MACE-MPA-0 (machine-learned potential) gives RuCo (P2/m) (remark: without LO-TO splitting) a highest-frequency Γ mode without LO–TO splitting of 207 cm^-1.
PBE gives H-phase Ti₂AlC a unit cell dimension a of 3.067 Å and a cell length c of 13.73 Å. In experiments on it, a = 3.04 Å (Cr2AlC type).
LDA gives boron at the silicon position in La₂Si₃O₉ (P6₃/m) (1 in 6) a substitution energy E_sub of 3.56 eV.
PBE predicts that cadmium at the gallium position in CuPt-type In₀.₅Ga₀.₅As (1 in 7) has a unit cell dimension a of 4.229 Å, a cell length c of 20.91 Å, an average nearest-neighbor distance at the 4-coordinate dopant site of 2.669 Å and an atomic volume change ΔΩ/Ω_0 of 1.082 %.
PBE gives zinc at the manganese position in MnFe (Pm3̄m) (25% Zn) a density of states N(E) averaged over approximately E_F ± 0.4 eV of 1.259 states/eV per atom, a spin polarisation in the vicinity of the Fermi level of 36.88 %, a total spin magnetic moment of the cell of 11.05 μB and a largest local magnetic moment (spin contribution) of 1.629 μB.
PBEsol gives a (010) slab of In₂AlN₃ (Imm2) (20.3 Å film) a surface energy γ of 1.66 J m-2.
HSE06@PBE predicts that an ultrathin sheet of SnCdSSe (R3m) (2 layers) (remark: doubtful) has an E_vac − E_VBM of 5.52 eV.
r²SCAN predicts that a neutral interstitial hydrogen atom in rhombohedral molybdenum diboride (24-atom cell) has a maximum change in position of a host atom of 0.073 Å.
PBEsol predicts that In₄Ga₂P₃Sb₃ (Pmm2) has a unit cell dimension a of 4.258 Å, a cell length b of 4.302 Å and a cell length c of 18.23 Å.
PBE predicts that a (112̄0) slab of Cd₅SSe₂Te₂ (R3m) (4.5 Å film) has an E_vac − E_VBM of 5.64 eV.
PBE0@PBE predicts that a (100) slab of ordered Si₀.₅Ge₀.₅ (Ama2) (7.8 Å film, hydrogen-capped) has a theoretical minimum direct band gap of 2.424 eV.
WC gives a (001) slab of HfMoN₂O₂ (C2/m) (13.0 Å film) an E_vac − E_VBM of 7.03 eV.